First-principles data

[r²SCAN] Pd5Au2Al (space group I4/mmm), neutral Pd vacancy (next to 4 Al and 8 Pd), 32-atom cell, from the pure elements: formation enthalpy = 0.92 eV
[r2SCAN+D3(BJ)] tetragonal ordered Si0.25Ge0.75S2 (space group I-42m, #121) (remark: doubtful): hole conductivity effective mass (directional harmonic mean) = 1.001 m_e, VRH Poisson's ratio = 0.252
[PBEsol] monoclinic RuScSr2O6 (space group C2/m, #12), neutral Sc on the Sr site, 30-atom supercell, elemental reference states (remark: not the ground state): formation enthalpy = -0.56 eV
[r2SCAN+D3(BJ)] Si2GeSn (space group Ama2), C substituting for Ge, 1 in 8: calculated energy separation between the highest filled and lowest empty states = 0.000 eV
[PBEsol] orthorhombic Al2Cu5V (space group Pmmm, #47), neutral vanadium vacancy, 32-atom supercell, elemental reference states (remark: doubtful): formation enthalpy = 0.61 eV
[HSE06] tetragonal VNbGe2Sb2 (space group P4mm, #99), Ti on the Nb site, 1/4 substitution (remark: doubtful: it includes the strain energy of another functional's geometry): substitution energy = -0.09 eV
[PBEsol] trigonal AuMg3 (space group P31m, #157): N(E) within ~0.4 eV of EF = 0.290 states/eV per atom
[HSE06] YPo (space group Fm-3m), (10-10) surface, 7.6 Å film: calculated band-gap energy = 0.00 eV
[PET-MAD-S 1.6 (machine-learned potential)] AgBiF4 (space group P4/mmm): bulk modulus K = 81 GPa
[PBEsol] L10 AuCu (space group P4/mmm), Li substituting for Au, 1 in 16: N(E) within ~0.4 eV of EF = 0.291 states/eV per atom
[MACE-MPA-0 (machine-learned potential)] monoclinic RuOsMg2O8 (space group P2, #3): formation energy per atom = -1.66 eV/atom
[PBEsol] Y4AuCu2Zn (space group R-3m), (10-10) surface, 5.7 Å film: WF = 3.26 eV
[r²SCAN] monoclinic InSrClBr2 (space group P2_1/m, #11), neutral Cl vacancy, 30-atom supercell, elemental reference states (remark: doubtful: a label or description may not fit the structure that was computed): formation enthalpy = 3.37 eV
[PET-OMat-S (machine-learned potential)] Sc2Ni6B (space group Fm-3m) (remark: doubtful: the cell is unstable against strain in DFT): Voigt–Reuss–Hill shear modulus = 41.40 GPa, VRH Young's modulus = 114.4 GPa, C11 = 235.0 GPa, C12 = 124.8 GPa, C44 = 34.15 GPa, VRH Poisson's ratio = 0.382
[r2SCAN+rVV10+SOC] rhombohedral NiCaO3 (space group R-3c, #167), Na on the Ca site, 1/8 substitution: substitution energy = 5.29 eV
[PET-OMAD-S (machine-learned potential)] triclinic Ru4Sb3AsS4 (space group P1, #1): bulk modulus K = 138 GPa
[HSE06] Sr2AlGeP (space group P21/m), As substituting for Ge, 1 in 8: calculated widest band gap in the vicinity of the Fermi level = 0.751 eV, calculated energy separation between the highest filled and lowest empty states = 0.000 eV
[PBEsol] monoclinic SnHgAg2SSe3 (space group Cm, #8), Au on the Hg site, 1/4 substitution: calculated energy separation between the highest filled and lowest empty states = 0.000 eV
[DD-RSH-CAM] orthorhombic Li2GeS3 (lithium metathiogermanate) (space group Imm2, #44): calculated band-gap energy = 3.06 eV
[BEEF-vdW] rhombohedral Zr4Hf2Sc (space group R-3m, #166), (11-20) facet, 7.9 Å slab: N(E) within ~0.2 eV of EF = 1.203 states/eV per atom
[HSE06] Co3Ni8 (space group C2/m), (100) surface, 3.8 Å film: N(E) within ~0.2 eV of EF = 0.194 states/eV per atom, spin polarization P close to the Fermi level = 20.09 %, largest single-site spin moment (m_max) = 2.272 μ_B
[PBEsol] tetragonal ZnSr4 (space group I4/mmm, #139), neutral O in an interstitial position, Zn-rich case, periodic cell with 25 atoms: formation enthalpy = -5.19 eV
[vdW-DF-cx] tetragonal CuNiPd (space group I4mm, #107): N(E) within ~0.2 eV of EF = 1.411 states/eV per atom, average Fermi velocity = 2.430 10⁵ m/s, spin polarization P close to the Fermi level = -64.68 %, largest single-site spin moment (m_max) = 0.501 μ_B
[N12] rhombohedral AlCdSbS (space group R3m, #160), (11-20) facet, 8.5 Å slab: IP = 5.00 eV